half-Heusler CuMgSb was studied in LDA, where its DOS near E_F (about ±0.2 eV) equals 0.139 states/eV per atom.
Within r²SCAN, Ga3AsBi2 in I-4m2 (same cell size and shape as Ga3AsSb2) is found to have a DOS near E_F (about ±0.2 eV) of 0.021 states/eV per atom.
Sb2AlP2As in P-3m1 was studied in r²SCAN (remark: doubtful: the k-mesh, or the interpolation on it, may be too coarse), where its DOS near E_F (about ±0.2 eV) equals 0.347 states/eV per atom.
Zr3N2 in R-3m was studied in rev-vdW-DF2, where its DOS near E_F (about ±0.2 eV) equals 0.518 states/eV per atom.
Sn2La in P-3m1 (same cell size and shape as SrSn2) was studied in PBEsol, where its DOS near E_F (about ±0.2 eV) equals 1.095 states/eV per atom, its average v_F equals 4.122 10⁵ m/s, its directionally averaged bare plasma frequency equals 4.569 eV, its intraband plasma frequency ω_p (E ∥ ab) equals 4.707 eV, its intraband plasma frequency ω_p (E ∥ c) equals 4.278 eV and its directionally averaged resistivity–mean free path product equals 12.08 10⁻¹⁶ Ω m².
Sr2Al3 in Fdd2 was studied in vdW-DF3-opt2, where its DOS near E_F (about ±0.2 eV) equals 0.598 states/eV per atom.
Within HSE06, V3TaC2N2 in P3m1 is found to have a DOS near E_F (about ±0.2 eV) of 0.505 states/eV per atom.
Cd4SnS5 in I4/mmm was studied in PBEsol, where its DOS near E_F (about ±0.2 eV) equals 0.128 states/eV per atom, its G_H equals 33.22 GPa, its aggregate Young's modulus Y (VRH) equals 87.10 GPa, its elastic constant C11 equals 113.2 GPa, its elastic constant C12 equals 66.45 GPa and its elastic constant C13 equals 47.87 GPa.
Ga2In2Ba in I4/mmm was studied in r²SCAN, where its DOS near E_F (about ±0.2 eV) equals 0.214 states/eV per atom.
Within SCC-DFTB (tight binding), fcc Ag (uniaxial [111] strain of +0.8%) is found to have a DOS near E_F (about ±0.2 eV) of 0.338 states/eV per atom, an average v_F of 11.66 10⁵ m/s, a strain-induced change in total energy of 0.292 meV per atom and a stress along the uniaxial loading direction (positive for tension) of 0.689 GPa.
Within HSE06, AgGeP2 in I-42d is found to have a DOS near E_F (about ±0.2 eV) of 0.416 states/eV per atom.
Within AM05, WNbCN in Amm2 is found to have a DOS near E_F (about ±0.2 eV) of 0.130 states/eV per atom.
Within r²SCAN, ZrPt2SSe5 in P3m1 (+0.75% uniaxial strain along [0001]) is found to have a DOS near E_F (about ±0.2 eV) of 0.096 states/eV per atom.
Within r²SCAN, Sn2InFe3 in P6/mmm (remark: not the ground state) is found to have a DOS near E_F (about ±0.2 eV) of 0.466 states/eV per atom, a spin polarization near E_F of -30.91 % and a largest atomic spin magnetic moment of 2.450 Bohr magnetons.
Within r2SCAN+SOC, Ag3Si in Cmmm is found to have a DOS near E_F (about ±0.2 eV) of 0.312 states/eV per atom.
Within rVV10, WPtS3Se in P3m1 is found to have a DOS near E_F (about ±0.2 eV) of 0.182 states/eV per atom, a G_H of 30.21 GPa, an aggregate Young's modulus Y (VRH) of 75.34 GPa, an elastic constant C11 of 155.3 GPa, an elastic constant C12 of 38.87 GPa and an elastic constant C13 of 25.88 GPa.
Al2GaNiAu2Ti3 in Amm2 (same cell size and shape as Ti3Rh2NiGaAl2) was studied in r²SCAN, where its DOS near E_F (about ±0.2 eV) equals 0.651 states/eV per atom.
Pt2PdAs2 in R-3m (same cell size and shape as PdPt2Sb2) was studied in MS1, where its DOS near E_F (about ±0.2 eV) equals 0.415 states/eV per atom.
Zr2N2Te in P63/mmc (+1% biaxial strain parallel to (0001)) was studied in LDA, where its DOS near E_F (about ±0.2 eV) equals 0.113 states/eV per atom.
GaPt4Si in P4/mmm was studied in r²SCAN, where its DOS near E_F (about ±0.2 eV) equals 0.147 states/eV per atom, its directionally averaged bare plasma frequency equals 6.116 eV, its intraband plasma frequency ω_p (E ∥ ab) equals 6.104 eV, its intraband plasma frequency ω_p (E ∥ c) equals 6.139 eV, its directionally averaged resistivity–mean free path product equals 17.58 10⁻¹⁶ Ω m² and its bulk resistivity × MFP, basal plane equals 17.76 10⁻¹⁶ Ω m².
Within PBEsol, ordered BaSn0.5Ge0.5 in Amm2 (+0.75% biaxial strain parallel to (001)) is found to have a DOS near E_F (about ±0.2 eV) of 0.378 states/eV per atom, an average v_F of 2.942 10⁵ m/s, a strain-induced change in total energy of 0.678 meV per atom and a mean in-plane normal stress in the tension-positive convention of 0.450 GPa.
ZnGePAs in R3m (under 2 GPa) was studied in r2SCAN+SOC, where its DOS near E_F (about ±0.2 eV) equals 0.041 states/eV per atom.
GaV4GeC2 in P-6m2 was studied in LDA, where its DOS near E_F (about ±0.2 eV) equals 0.567 states/eV per atom.
Within HISS, Al2NiSc in Cmcm is found to have a DOS near E_F (about ±0.2 eV) of 0.309 states/eV per atom.